Computed values

| formula | system | functional | remark | result |
|---|---|---|---|---|
| perovskite cell of 8 SrZrO3 units with co-substitution of 1 Sr by La and 1 O by N | lowest arrangement found, stress-free, space group Pm | r²SCAN+rVV10 | not checked against measurements | maximum deviation of oxygen from its ideal crystallographic position 0.52 Å; maximum deviation of nitrogen from its ideal crystallographic position 0.55 Å |
| bare w-ZnO(10-10) | ordered monolayer of the thiol C6H5F9S (R-SH → RS* + H*, R = 1H,1H,2H,2H-perfluorohexyl, H* on a surface anion), 2.39 molecules per nm², 2 per cell | rev-vdW-DF2 | not checked against measurements | ΔE_rxn per molecule (vs uncoated surface + gas, negative if favourable) -2.37 eV; reaction energy per unit area relative to the uncoated surface and gas-phase molecules (negative = favorable) -5.7 eV/nm² |
| amorphous indium zinc oxide with an atomic In:Zn ratio of 1:3 | O atom (bonded to 3 Zn; to 4 Zn without the defect; 1.91 Å from the defect) at interstitial H (charge +1; as a hydroxyl; nearest metals Zn at 2.4 Å, Zn at 2.4 Å, Zn at 2.6 Å, In at 2.6 Å and In at 2.9 Å) | DFT (r2SCAN) | not checked against measurements; a learned potential made the glass; without the cell's charged background, about 0.2 eV higher per unit of positive charge; with the core hole its sign may differ | initial-state chemical shift of the O 1s binding energy from its mean in the defect-free film -0.11 eV; initial-state oxygen 1s core-electron binding energy minus that of the same atom without the defect 0.09 eV |
| aqueous [MoO(C6H4O2)(C6H5O2)2] | distorted octahedral, singlet, ligand bound by 4 phenolic O and 1 phenolic OH, protonated at coordinated phenolic O and phenolic O; ligand, in any protonation state: catecholate | B3LYP-D4/C-PCM with no outer waters | - | shortest bond length from Mo to the ligand's phenolic O 1.898 Å; longest bond length from Mo to the ligand's phenolic O 1.971 Å; bond length from Mo to the ligand's phenolic OH 2.425 Å; length of the terminal Mo–oxo bond 1.691 Å |
| Al/Mo co-doped orthorhombic Pbcn HfO2 with 12.5% Al and 6.25% Mo on the cation sites | stress-free, one quasi-random Hf26Al4Mo2O64 cell | HSE06 on r²SCAN+rVV10 geometries | not checked against measurements | energy difference from the polar Pca2_1 phase, E − E(Pca2_1) -65.6 meV per formula unit |
| amorphous indium gallium oxide with an atomic In:Ga ratio of 1:5 | 12 In atoms, defect-free, quenched sample 5 | DFT (r2SCAN) | not checked against measurements; a learned potential made the glass | initial-state ΔBE(In 1s), avg. of the 5 atoms bonded to 5 O vs. avg. of all In 0.16 eV; initial-state ΔBE(In 1s), avg. of the 7 atoms bonded to 6 O vs. avg. of all In -0.11 eV |
| amorphous gallium zinc oxide with an atomic Ga:Zn ratio of 1:1 | O atom (bonded to 2 Ga and 1 Zn; 2.37 Å from the defect) at an O vacancy (charge +2; the missing O was bonded to 2 Ga and 1 Zn; nearest metals Ga at 1.8 Å, Zn at 2.5 Å, Ga at 2.6 Å, Ga at 2.7 Å and Ga at 3.4 Å) | DFT (r2SCAN) | such values missed their lab check; a learned potential made the glass; includes a lasting rearrangement of the glass | oxygen-17 quadrupolar coupling C_Q 5.04 MHz; quadrupolar asymmetry parameter η_Q 0.80 |
| Ge substituting for Al at the Σ3 (112)[1-10] symmetric tilt grain boundary in CsCl-type RhAl | substituting for Al 1.3 Å from the boundary plane, one solute atom per 0.87 nm² | DFT (r2SCAN) | not checked against measurements | ΔE_seg from a substitutional site in bulk RhAl (negative = attractive) -0.54 eV |
| O-covered Au(111) at a coverage of 20.6 O atoms/nm², starting from the clean surface | reaction 1/2 O2(g) → O(surface), 0.87 nm² cell | rev-vdW-DF2//r²SCAN+rVV10 | r2SCAN+rVV10 missed its lab check; a rebuilt layer, which a real surface needn't reach | coverage-averaged reaction energy, 0 → this coverage -0.17 eV; ΔE_r averaged over the coverage interval starting at 13.7 nm⁻² and ending at this coverage -0.25 eV |
| a-InGaZnO4 terminated by OH at an areal density of 6.9 nm⁻² | band of the bend of OH bonded to In and Zn (the lower in wavenumber of 2 such; one mode per cell) at the reacting site before the step O-H* + AlMe3 → O-AlMe2* + CH4, 1.2 nm² cell | rev-vdW-DF2 | such values missed their lab check in r2SCAN+rVV10; one small patch, and a learned potential made the glass; less sure, as it couples to atoms that were held | band position (harmonic approximation) 648 cm^-1 |
| gallium arsenide (GaAs) | Ga-site Ta (Ta_Ga), charge 0, spin 1, about Td symmetry | DD-PBE0 on HSE06 geometries | - | net unpaired spin on all arsenic atoms combined 0.28 electrons; net unpaired spin on all gallium atoms combined 0.31 electrons; net unpaired spin on all tantalum atoms combined 1.41 electrons |
| gallium nitride (GaN) | Cd-Ca pair (Cd_Ga–Ca_Ga), net spin 1 μB at charge -1 and 0 μB at charge -2, in a metastable form at charge -2 | DFT (r2SCAN) | the pair isn't bound at some charges; such values missed their lab check | emission linewidth at 0 K for electron capture by the -1 charge state 0.35 eV; free-to-bound emission linewidth at 0 K (hole capture in charge state -2) 0.30 eV |